Calculated properties

Q: What does r2SCAN give for NaZr6Ta3Nb6N12S6 (space group P-62m, no. 189)?
A: The theoretical density is 7.08 g cm⁻³, the ΔE vs. competing phases is 118 meV/atom, the cohesive energy is 6.57 eV per atom and the Fermi-level density of states is 0.34 per eV per atom.

Q: What does revTPSS give for FeCoSi2 (space group P21)?
A: The theoretical density is 6.68 g cm⁻³ and the Fermi-level density of states is 0.09 per eV per atom.

Q: What does r2SCAN+rVV10 give for Rb7Sc15S18 (space group R-3)?
A: The theoretical density is 2.63 g cm⁻³, the ΔE vs. competing phases is 57 meV/atom, the cohesive energy is 4.96 eV per atom and the Fermi-level density of states is 0.46 per eV per atom.

Task: estimate the r2SCAN result for In8Ge6O21(BO3)(PO4) (space group P1, no. 1).
Answer: theoretical density 5.52 g cm⁻³, ΔE vs. competing phases 56 meV/atom and cohesive energy 4.85 eV per atom

Task: estimate the r2SCAN result for CuGaSi2P4 (space group I-42m, no. 121).
Answer: theoretical density 3.54 g cm⁻³, ΔE vs. competing phases 32 meV/atom and cohesive energy 4.03 eV per atom

Task: estimate the r2SCAN+rVV10 result for Be(HCO3)2 (space group C2/c).
Answer: theoretical density 2.11 g cm⁻³, ΔE vs. competing phases -2 meV/atom and cohesive energy 5.33 eV per atom

Task: estimate the r2SCAN result for MnGa14SiAs16 (space group Cm, no. 8).
Answer: theoretical density 5.15 g cm⁻³, ΔE vs. competing phases 18 meV/atom and cohesive energy 3.34 eV per atom

Task: estimate the r2SCAN result for HfCoAuZn (space group I-4m2, no. 119).
Answer: theoretical density 13.16 g cm⁻³, ΔE vs. competing phases 37 meV/atom, cohesive energy 4.32 eV per atom and Fermi-level density of states 0.31 per eV per atom

Task: estimate the r2SCAN result for Dy2ZnGa2O7 (space group Pnnm).
Answer: theoretical density 7.25 g cm⁻³ and ΔE vs. competing phases 47 meV/atom

Q: What does BEEF-vdW give for Ba3Ta6Si4O26 (space group P-62m, no. 189)?
A: The theoretical density is 5.97 g cm⁻³ and the ΔE vs. competing phases is -18 meV/atom.

Task: estimate the r2SCAN result for LuAgHg2 (space group Fm-3m, no. 225).
Answer: theoretical density 13.49 g cm⁻³, cohesive energy 2.33 eV per atom and Fermi-level density of states 0.423 per eV per atom

Q: What does r2SCAN give for Ta4GaPb2 (space group I4/mmm, no. 139)?
A: The theoretical density is 13.26 g cm⁻³, the ΔE vs. competing phases is 230 meV/atom, the cohesive energy is 5.66 eV per atom and the Fermi-level density of states is 0.46 per eV per atom.

Task: estimate the r2SCANh result for CdGa24PbAs26 (space group R3, no. 146).
Answer: theoretical density 5.46 g cm⁻³ and ΔE vs. competing phases 19 meV/atom

Task: estimate the r2SCAN result for Li2Nd2Ge3 (space group Cmcm).
Answer: theoretical density 6.00 g cm⁻³, ΔE vs. competing phases -7 meV/atom and Fermi-level density of states 0.17 per eV per atom

Q: What does r2SCAN+rVV10 give for CsZn4As3 (space group P4/mmm, no. 123)?
A: The theoretical density is 5.65 g cm⁻³, the ΔE vs. competing phases is -41 meV/atom and the cohesive energy is 2.49 eV per atom.

Q: What does r2SCAN give for KNa5Ra3Ba6Hg3As6S6 (space group P31m)?
A: The theoretical density is 4.92 g cm⁻³ and the cohesive energy is 3.33 eV per atom.

Task: estimate the r2SCAN+rVV10 result for V19Te16 (space group Pm, no. 6).
Answer: theoretical density 6.42 g cm⁻³, ΔE vs. competing phases 37 meV/atom and cohesive energy 4.37 eV per atom

Task: estimate the r2SCAN result for Mg2Pd5Te (space group Pbam).
Answer: theoretical density 9.07 g cm⁻³, ΔE vs. competing phases 16 meV/atom, cohesive energy 3.83 eV per atom and Fermi-level density of states 0.44 per eV per atom

Q: What does r2SCANh give for Cu5InSi2Se8 (space group P1, no. 1)?
A: The theoretical density is 5.36 g cm⁻³ and the ΔE vs. competing phases is 40 meV/atom.

Q: What does r2SCAN give for NaPd3 (space group Pm-3m, no. 221)?
A: The theoretical density is 9.09 g cm⁻³, the ΔE vs. competing phases is 117 meV/atom, the cohesive energy is 3.36 eV per atom and the Fermi-level density of states is 0.97 per eV per atom.

Q: What does r2SCAN give for TaPd24Cu2Zn10Al11 (space group P-3m1, no. 164)?
A: The theoretical density is 9.34 g cm⁻³, the ΔE vs. competing phases is 30 meV/atom, the cohesive energy is 4.20 eV per atom and the Fermi-level density of states is 0.34 per eV per atom.

Task: estimate the r2SCAN result for Sc3Ti3C5 (space group Cm, no. 8).
Answer: theoretical density 4.04 g cm⁻³, ΔE vs. competing phases 43 meV/atom, cohesive energy 6.61 eV per atom and Fermi-level density of states 0.13 per eV per atom

Task: estimate the r2SCAN+rVV10 result for Cs2NaInCl6 (cesium sodium indium chloride) (space group Fm-3m, no. 225).
Answer: theoretical density 3.57 g cm⁻³, ΔE vs. competing phases -21 meV/atom and cohesive energy 3.37 eV per atom

Task: estimate the r2SCAN result for InAl4N5 (space group Cmc2_1, no. 36).
Answer: theoretical density 4.31 g cm⁻³, ΔE vs. competing phases 24 meV/atom and cohesive energy 5.37 eV per atom